Formula; Case; Theory; Remark; Result
Si(110) with a single hydrogen atom chemisorbed on each first-layer silicon atom; etch step (*Si)(*SiH)2SiH + NH3(g) → (*SiH)2SiH(NH2) + *SiH (NH3 breaking the Si-Si back bond), lateral cell size: 1.25 nm²; HSE06-D3(BJ)//r2SCAN+rVV10; its k-points omit Γ, so the gap may be too wide; "calculated Eg of the thin slab before reaction, surface states included 2.51 eV; energy of the highest occupied state of the initial slab, referenced to vacuum -5.54 eV; lowest unoccupied level of the slab relative to the vacuum level before reaction -3.03 eV; calculated band gap of the thin slab with adsorbed products, including surface states 2.56 eV"
Ge(111) with a single hydrogen atom chemisorbed on each first-layer germanium atom; etch step (*Ge)3GeH + NH3(g) → (*Ge)2GeH(NH2) + *GeH (NH3 breaking the Ge-Ge back bond), lateral cell size: 1.25 nm²; HSE06-D3(BJ)//r2SCAN+rVV10; its k-points omit Γ, so the gap may be too wide; "calculated Eg of the thin slab before reaction, surface states included 1.82 eV; energy of the highest occupied state of the initial slab, referenced to vacuum -4.86 eV; lowest unoccupied level of the slab relative to the vacuum level before reaction -3.04 eV; calculated band gap of the thin slab at the transition state, including surface states 1.80 eV; calculated band gap of the thin slab with adsorbed products, including surface states 1.88 eV"
α-cristobalite SiO2(101) with 4.9 single silanols per nm²; "etch step (*O)Si(OH)3 + H2O(g) + NH3(g) → *OH + NH3(g) + Si(OH)4(g) (H2O breaking the last Si-O back bond, with NH3 as the proton's relay; once the site has reacted with 2 H2O), 1.63 nm² cell"; HSE06-D3(BJ)//r2SCAN+rVV10; -; "calculated Eg of the thin slab before reaction, surface states included 7.71 eV; energy of the highest occupied state of the initial slab, referenced to vacuum -9.18 eV; lowest unoccupied level of the slab relative to the vacuum level before reaction -1.47 eV; calculated electronic gap of the thin product slab (surface states included, no gas-phase products present) 7.70 eV; E_HOMO of the reacted slab (E_vac = 0, any gas product removed) -9.08 eV; slab LUMO energy vs. vacuum after reaction, with any gas-phase product removed -1.37 eV"
amorphous Si3N4 with surface concentrations [F] = 4.3 nm⁻² and [NH] = 4.3 nm⁻²; etch step (*N)3SiF + HCl(g) → (*N)2SiClF + *NH (HCl breaking the Si-N back bond), reacting Si: initial d(Si-F) = 1.58 Å, d(Si-N) = 1.73, 1.77, 1.80 Å, 1.77 Å bond broken, 1.16 nm² supercell; HSE06-D3(BJ)//r2SCAN+rVV10; "its edge-sharing tetrahedra may be unusually reactive; one patch of a glass that a learned potential made; one site of one small amorphous model; the surface is metastable, as it has a lower form"; calculated band gap of the thin slab with adsorbed products, including surface states 4.93 eV